Compound; Space group; Functional; Fermi-level density of states g(EF) in the presence of SOC [per eV per atom]
Ga4Pt3MgBa2; P-4m2; r2SCAN meta-GGA; 0.62